DFT results

At the RPBE + transition-state theory with a kT/h prefactor level, a normal Hf-O bond near the interface of a-HfO₂ on a MoS₂ monolayer (1.6 Å into the amorphous HfO2 from interface 1, total charge 0, reaction: Hf-O + H2 → Hf-H + H-O) (remark: one path at one site in one model; not checked against measurements) shows a decadic logarithm of the forward rate constant in 1/s, corrected for zero-point energy, at 125 °C of 6.8 and a decadic logarithm of the forward rate constant in 1/s, corrected for zero-point energy, at 400 °C of 9.6.
At the r2SCAN ΔSCF level, an O atom (neighbours Ga at 1.80 Å (which has 4 O), Zn at 1.88 Å (4 O), Zn at 2.03 Å (5 O); 2.35 Å from the defect) at interstitial H (charge -1; as H on metal; nearest metals Ga at 1.6 Å, Zn at 1.7 Å, Zn at 2.8 Å, Ga at 3.1 Å and Zn at 3.4 Å) in a-Ga-Zn-O (cation ratio Ga:Zn = 1:2) (remark: not checked against measurements; a learned potential made the glass; usually not the lowest form at this charge; includes a lasting rearrangement of the glass; without the cell's charged background, about 0.2 eV higher per unit of positive charge) shows a ΔEB(O 1s) with respect to the pristine-film O average of -0.58 eV.
According to PBEsol ΔSCF on HSE06 geometries, an Al atom (bonded to 5 O at 1.82 to 2.06 Å; 2.3 Å from the defect's centre; 5.5 Å into the amorphous Al2O3 from the other interface) at an O vacancy (charge +2; 4.2 Å into the amorphous Al2O3 from the interface) in a stack of amorphous In₃GaZn₂O₈ with an amorphous Al₂O₃ overlayer (remark: atoms' shifts narrowly missed their lab check; one small model of the interface; includes a wider rearrangement of the stack; an unsure alignment; the frozen core made Al's shifts 12% off in test molecules) has an Al 2p core-electron binding energy shift (ΔCEBE), zeroed at the interior average of the amorphous Al₂O₃ film without the defect of 0.89 eV, an Al 2p initial-state shift with respect to the average binding energy in the interior of the amorphous Al₂O₃ without the defect of 0.81 eV and an Al 2p CLS, screening part (ref. mean line inside defect-free a-Al₂O₃) of 0.08 eV.
At the r²SCAN level, a Zn atom (neighbours O at 1.92, 1.92 and 2.03 Å; H at 1.70 Å; nearest metal Ga at 2.96 Å; 1.7 Å from the defect) at an O vacancy holding one H (charge -1; as H on metal; the missing O was bonded to 2 In and 2 Zn; nearest metals Zn at 1.8 Å, Zn at 1.9 Å, In at 2.4 Å, In at 3.1 Å and Zn at 3.5 Å) in amorphous InGaZnO_x (In/Ga/Zn molar ratio 2/1/3) (remark: not checked against measurements; a learned potential made the glass; the structure isn't a minimum in HSE06; it may ionize in a larger cell; metals trap two of the electrons, and in HSE06 such forms are almost never as stable as charge +1; without the cell's charged background, about 0.2 eV higher per unit of positive charge; with the core hole its sign may differ) shows an initial-state Zn 1s core-level shift (CLS) from the mean Zn binding energy in the defect-free film of 0.60 eV and a change in the atom's initial-state Zn 1s binding energy on introducing the defect of 0.68 eV.